| Formula | Case | Functional | Remark | Result |
|---|---|---|---|---|
| gas-phase reaction HfI4 + cyclo[OSiH2OSiH2OSiH2] → Hf(OSiH2OSiH2OSiH2I)I3 | second reactant: a molecular model of a siloxane ring of three Si; surface modeled: silica | ωB97X-D3(BJ) | - | length of the first reactant's hafnium–iodine bond undergoing reaction 2.64 Å; MBO(Hf–I) for the reacting bond in the first reactant 1.26; Hirshfeld partial charge on the Hf atom of the first reactant 0.39 e; r(Si-O) for the reacting bond of reactant 2 1.64 Å; BO_Mayer(Si–O) of the reacting bond in reactant 2 1.11; net atomic charge of the reacting Si in reactant 2 by Hirshfeld partitioning 0.51 e |
| gas-phase reaction HfI4 + Si(OCH3)(OSiH3)3 → Hf(CH3O)I3 + SiI(OSiH3)3 | second reactant: a molecular model of a methoxy group; surface modeled: silica | ωB97X-D3(BJ) | - | length of the first reactant's hafnium–iodine bond undergoing reaction 2.64 Å; MBO(Hf–I) for the reacting bond in the first reactant 1.26; Hirshfeld partial charge on the Hf atom of the first reactant 0.39 e; r(Si-O) for the reacting bond of reactant 2 1.62 Å; BO_Mayer(Si–O) of the reacting bond in reactant 2 1.24; net atomic charge of the reacting Si in reactant 2 by Hirshfeld partitioning 0.6 e |
| reactant-side complex (HfI$_{4}$ + Si(OH)(OSiH$_{3}$)$_{3}$ → Hf(OH)I$_{3}$ + SiI(OSiH$_{3}$)$_{3}$, gas phase) | singlet; second reactant: a molecular model of a lone silanol; surface modeled: silica | ωB97X-D3(BJ) | - | Hf–I distance (bond broken in the reaction) 2.77 Å; Mayer bond index of the Hf-I bond that the reaction cleaves 1.03; Si–O distance (bond broken in the reaction) 1.67 Å; Mayer bond index of the Si-O bond that the reaction cleaves 1.08; Hf-O internuclear distance for the bond formed in going from reactants to products 2.34 Å; Mayer bond order for the hafnium–oxygen bond established in the course of the reaction 0.35 |
| transition state for HfI$_{4}$ + B(OH)(OSiH$_{3}$)$_{2}$ → Hf(OB(OSiH$_{3}$)$_{2}$)I3 + HI in the gas phase | singlet path; second reactant: a molecular model of boron's hydroxyl; surface modeled: silica | ωB97X-D3(BJ) | another of the model's groups binds in the highest saddle, which may lie too low | d(Hf–I) of the breaking bond 3.04 Å; breaking-bond Hf-I MBO 0.52; d(H–O) of the breaking bond 1.46 Å; breaking-bond H-O MBO 0.18; Hf···O separation in the nascent bond 2.14 Å; Mayer bond order of the forming Hf-O bond 0.66 |
| the transition state of the gas-phase reaction HfI4 + Si(NH2)4 → Hf(NHSi(NH2)3)I3 + HI | singlet path; second reactant: a molecular model of an amino group; surface modeled: silicon nitride | ωB97X-D3(BJ) | another of the model's groups binds in the highest saddle, which may lie too low | d(Hf–I) of the breaking bond 3.21 Å; breaking-bond Hf-I MBO 0.38; d(H–N) of the breaking bond 1.95 Å; breaking-bond H-N MBO 0.05; Hf···N separation in the nascent bond 2.11 Å; Mayer bond order of the forming Hf-N bond 0.89 |
| homogeneous gas-phase silylation step HfI$_{4}$ + Si$_{2}$H$_{6}$ → Hf(SiH$_{3}$)I$_{3}$ + SiH$_{3}$I | - | ωB97X-D3(BJ) | - | length of the first reactant's hafnium–iodine bond undergoing reaction 2.64 Å; MBO(Hf–I) for the reacting bond in the first reactant 1.26; Hirshfeld partial charge on the Hf atom of the first reactant 0.39 e; Si–Si distance of the second reactant's reacting bond 2.33 Å; MBO of the reacting Si–Si bond in reactant 2 0.95; net atomic charge of the reacting Si in reactant 2 by Hirshfeld partitioning 0.2 e |
| reactant-complex minimum on the gas-phase potential energy surface for HfI$_{4}$ + Si(OCH$_{3}$)(OSiH$_{3}$)$_{3}$ → Hf(OSi(OSiH$_{3}$)$_{3}$)I3 + CH$_{3}$I | singlet; second reactant: a molecular model of a methoxy group; surface modeled: silica | ωB97X-D3(BJ) | - | Hf–I distance (bond broken in the reaction) 2.76 Å; Mayer bond index of the Hf-I bond that the reaction cleaves 1.07; C–O distance (bond broken in the reaction) 1.44 Å; Mayer bond index of the C-O bond that the reaction cleaves 0.81; Hf-O internuclear distance for the bond formed in going from reactants to products 2.28 Å; Mayer bond order for the hafnium–oxygen bond established in the course of the reaction 0.33 |
| gas-phase reaction HfI4 + Si(OH)(OSiH3)3 → Hf(OH)I3 + SiI(OSiH3)3 | second reactant: a molecular model of a lone silanol; surface modeled: silica | ωB97X-D3(BJ) | - | length of the first reactant's hafnium–iodine bond undergoing reaction 2.64 Å; MBO(Hf–I) for the reacting bond in the first reactant 1.26; Hirshfeld partial charge on the Hf atom of the first reactant 0.39 e; r(Si-O) for the reacting bond of reactant 2 1.63 Å; BO_Mayer(Si–O) of the reacting bond in reactant 2 1.34; net atomic charge of the reacting Si in reactant 2 by Hirshfeld partitioning 0.61 e |
| gaseous HfI2⁻ | doublet, anion of: hafnium diiodide | ωB97X-D3(BJ) | - | Hf–I distance (center to ligand) 2.726 Å; θ_I-Hf-I 180 degrees |
| TS for the gas-phase reaction of HfI$_{4}$ with cyclo[OSiH$_{2}$OSiH$_{2}$OSiH$_{2}$OSiH$_{2}$] to give Hf(OSiH$_{2}$OSiH$_{2}$OSiH$_{2}$OSiH$_{2}$I)I$_{3}$ | singlet path; second reactant: a molecular model of a siloxane ring of four Si; surface modeled: silica | ωB97X-D3(BJ) | another of the model's groups binds in the highest saddle, which may lie too low | d(Hf–I) of the breaking bond 2.92 Å; breaking-bond Hf-I MBO 0.54; d(Si–O) of the breaking bond 1.83 Å; breaking-bond Si-O MBO 0.71; Hf···O separation in the nascent bond 2.17 Å; Mayer bond order of the forming Hf-O bond 0.47 |
| gaseous HfI(OMe)3 | - | PBE0-D3(BJ) | - | Hf-L bond length (L bound through I) 2.751 Å; Hf-L bond length (L bound through O) 1.894 Å; IAO atomic charge at the Hf center 1.42 e; q$_{Bader}$(Hf), central atom 2.56 e |